Simulation summary

We ran r2SCAN+rVV10 on the etch step CH3F(g) → CH3 (on 3 Nb) + F (on 3 Nb) (CH3F breaking its C-F bond) on bare niobium (110) facet (1.23 nm² surface cell) and found that its fluorine-carbon distance in the transition-state geometry, for the bond that breaks is 1.74 Å and its lower bound for the TS imaginary mode (magnitude) is 862 cm^-1.